Calculations on a (11-20) slab of Y3C2I (space group P-3m1, No. 164) (5.6 Å film) with PBE yield a computed band-gap energy of 0.00 eV.

When ZnTe (F-43m) is measured, the band gap is 2.26 eV (bulk). Calculations on zinc telluride (space group P6_3mc, No. 186) with LDA yield a computed band-gap energy of 1.31 eV.

Calculations on WMoS3Se (space group Cm) with PBE0@PBE yield a computed band-gap energy of 1.97 eV.

In the lab, bulk CdP4 (monoclinic, P21/c) shows a band gap of 1.15 eV (polycrystal, thermal gap from electrical measurements, resistivity and Hall constant). With HSE06, we obtain for a (010) slab of cadmium tetraphosphide (space group P2_1/c, No. 14) (7.7 Å film) (remark: doubtful: the cells may differ in a second way, such as a distortion that only some of them made, so their differences needn't come from the stated change) a computed band-gap energy of 1.11 eV.

In experiments on Se (P3121), the band gap is 1.8 eV (0 K). Calculations on elemental selenium (space group Pm-3m, No. 221) with WC yield a computed band-gap energy of 0.00 eV.

Calculations on a (11-20) slab of ordered Mg0.25Cd0.25Zn0.5S (space group P3m1, No. 156) (9.8 Å film) with PBE+D3(BJ) yield a computed band-gap energy of 2.35 eV.

Calculations on an ultrathin sheet of ordered In0.5Ga0.5Te (space group P6_3mc, No. 186) (3 layers) with r2SCAN+D3(BJ) yield a computed band-gap energy of 0.91 eV.

Calculations on trilithium arsenide (space group P6/mmm, No. 191) with PBEsol yield a computed band-gap energy of 0.89 eV.

Calculations on ZrSiC2 (space group P3m1, No. 156) with HSE06 yield a computed band-gap energy of 1.83 eV.

With PBEsol, we obtain for a (10-10) slab of zinc nickel telluride (ZnNiTe2) (space group P-3m1, No. 164) (11.0 Å film) a computed band-gap energy of 0.00 eV.

Measurements on RbBr (Fm-3m) find a band gap of 7.7 eV (single crystal). Calculations on B1 rubidium bromide with PBEsol yield a computed band-gap energy of 4.22 eV.

Calculations on a (010) slab of GeSi2N4 (space group P2_1/m, No. 11) (5.9 Å film) with HSE06@PBE yield a computed band-gap energy of 2.87 eV.

With PBEsol, we obtain for a (11-20) slab of GaAl2PAs2 (space group P3m1, No. 156) (7.9 Å film) a computed band-gap energy of 1.05 eV.

Calculations on MgPd3N3F3 (space group Pm, No. 6) with LDA yield a computed band-gap energy of 0.00 eV.

In the lab, bulk AlP (F-43m) shows a band gap of 2.49 eV (300 K, indirect). Calculations on a (11-20) slab of wurtzite aluminium phosphide (space group P6_3mc, No. 186) (3.9 Å film) with HSE06 yield a computed band-gap energy of 3.00 eV.

In the lab, Li2CuMo2O8 (phase not stated) shows a band gap of 1.54 eV (powder, n-type). With PBE0, we obtain for lithium copper molybdenum oxide (Li2CuMo2O8) (space group P-1, No. 2) a computed band-gap energy of 3.98 eV.